The (111) surface of Li₃Pb (Fm3̄m) was studied in r2SCAN meta-GGA, where its E_vac − EF equals 3.09 eV. Within r2SCAN meta-GGA, the (221) surface of Zr₈N₅ (C2/m) is found to have an E_vac − EF of 3.68 eV. Within r2SCAN meta-GGA, the (100) surface of Nb₄NiGa (P4/mcc) (spin-restricted) is found to have an E_vac − EF of 4.20 eV. The (101̄1) surface of Co₃Pd (P6₃/mmc) was studied in r2SCAN meta-GGA, where its E_vac − EF equals 4.37 eV. The (010) surface of Zr2TiN3 (Immm) was studied in r2SCAN+rVV10, where its E_vac − EF equals 2.40 eV. Within r2SCAN meta-GGA, the (11-23) surface of Dy2Rh3Si (R-3m) is found to have an E_vac − EF of 3.75 eV. The (11̄0) surface of Ta₃Ni₇ (P1̄) (spin-restricted) was studied in r2SCAN meta-GGA, where its E_vac − EF equals 4.63 eV. The (021) surface of HfAu3 (Pmmn) was studied in r2SCAN meta-GGA, where its E_vac − EF equals 4.63 eV. Within r2SCAN meta-GGA, the (10-11) surface of YPt2Sn (P63/mmc) is found to have an E_vac − EF of 3.39 eV. The (010) surface of Cu₂GeTe₃ (Imm2) was studied in r2SCAN+rVV10, where its E_vac − EF equals 4.68 eV. The (010) surface of TaPd₅ (Cmmm) was studied in r2SCAN meta-GGA, where its E_vac − EF equals 4.40 eV. The (110) surface of Mg₇Pt₂Au₂ (I4/mmm) was studied in r2SCAN meta-GGA, where its E_vac − EF equals 4.14 eV.